compound & system & functional & remark & result \\
\hline
SiO2 on Si(001) under 1.5% biaxial tension & Si atom (bonded to 2 O at 1.65 Å and 2 Si at 2.31 to 2.37 Å; 0.6 Å into the amorphous SiO2 from the interface) in a stack & r²SCAN ΔSCF on HSE06 geometries & atoms' shifts narrowly missed their lab check; one small model of the interface; the frozen core made Si's shifts 12% too large in test molecules; includes this model's interface dipole & core-level Si 2p binding-energy shift (relative to the mean line inside the Si) 1.79 eV \\
SiO$_{2}$ on polar 4H-SiC surfaces & Si atom (bonded to 1 O at 1.61 Å, 2 C at 1.86 to 1.88 Å and 1 Si at 2.17 Å; bonded to the added Si; 0.6 Å into the 4H-SiC from the interface at the Si face (0001) of 4H-SiC) at Si on C's site (charge 0; 1.1 Å into the 4H-SiC from the interface at the Si face (0001) of 4H-SiC) in a stack & HSE06 ΔSCF & atoms' shifts narrowly missed their lab check; one small model of the interface; the frozen core made Si's shifts 12% too large in test molecules & core-level Si 2p binding-energy shift (relative to the mean line inside the 4H-SiC without the defect) -0.10 eV \\